Calculated properties

crystal; space group; system; theory; remark; calculated photodiode band gap [eV]
monoclinic ZrHg₃Se₂Cl₆; P2₁/c; -; HSE06, with r2SCAN's spin-orbit correction; -; 3.80
Cs2WSe4; Pnma; -; HSE06, with r2SCAN's spin-orbit correction; -; 2.23
tetragonal AgNaO; I4/mmm; -; HSE06, with r2SCAN's spin-orbit correction; -; 2.41
zircon lutetium orthovanadate; -; -; HSE06, with r2SCAN's spin-orbit correction; -; 4.48
chalcopyrite magnesium germanium arsenide; -; -; HSE06, with r2SCAN's spin-orbit correction; -; 1.46
monoclinic ZrSi₂O₆; C2/c; -; HSE06, with r2SCAN's spin-orbit correction; -; 6.79
tetragonal Hf₃GeO₈; I4̄2m; -; HSE06, with r2SCAN's spin-orbit correction; -; 6.35
tetragonal ordered Mg₀.₅Hg₀.₅Te; I4̄2d; wavelength: 355, thickness: 2000, diameter: 80, bias: 5, gap: HSE06, bands: semilocal; HSE06, with r2SCAN's spin-orbit correction; -; 1.31
tetragonal AlHg₂AgSe₄; I4̄2m; -; HSE06, with r2SCAN's spin-orbit correction; -; 0.90
tetragonal Ce₃GeO₈; I4̄2m; -; HSE06, with r2SCAN's spin-orbit correction; -; 3.25
tetragonal SnHgNa₂Se₄; I4̄; -; HSE06, with r2SCAN's spin-orbit correction; -; 1.88
cubic Hf₃SiO₈; P4̄3m; -; HSE06, with r2SCAN's spin-orbit correction; -; 6.03
monoclinic Ga₂ZnTeSe₃; P2/m; -; HSE06, with r2SCAN's spin-orbit correction; -; 1.13
chalcopyrite CuBSe2; I-42d; -; HSE06, with r2SCAN's spin-orbit correction; -; 2.36
trigonal AgLiGeF₆; P3̄1c; wavelength: 193, thickness: 2000, diameter: 50, bias: 3, gap: HSE06, bands: semilocal, hole mobility: 0.68; HSE06, with r2SCAN's spin-orbit correction; with an input set by hand; 4.53
rhombohedral zinc cyanamide (ZnCN₂); R3̄m; -; HSE06, without spin-orbit coupling; -; 3.43
perovskite BiSrO₃; -; wavelength: 580, thickness: 500, diameter: 5, bias: 0, gap: HSE06, bands: semilocal, electron mobility: 30, hole mobility: 30; HSE06, with r2SCAN's spin-orbit correction; with an input set by hand; 1.10
orthorhombic rubidium tetraselenotungstate (Rb₂WSe₄); Pnma; -; HSE06, with r2SCAN's spin-orbit correction; -; 1.97
orthorhombic AlAc₃S₆; Cmc2₁; -; HSE06, with r2SCAN's spin-orbit correction; -; 3.34
ilmenite-type MgSnO3; R-3; wavelength: 213, thickness: 1200, diameter: 40, bias: 3, gap: HSE06, bands: semilocal, electron mobility: 85; HSE06, with r2SCAN's spin-orbit correction; with an input set by hand; 4.51
monoclinic Ca₅SrO₆; C2/m; -; HSE06, with r2SCAN's spin-orbit correction; -; 5.18
tetragonal Cu₂BaO₂; I4₁/amd; -; HSE06, with r2SCAN's spin-orbit correction; -; 2.55
Zn2SnO4; P4122; wavelength: 193, thickness: 2000, diameter: 50, bias: 3, gap: HSE06, bands: semilocal; HSE06, with r2SCAN's spin-orbit correction; -; 3.26
tetragonal HgAg₂O₂; P4₃2₁2; -; HSE06, with r2SCAN's spin-orbit correction; -; 1.45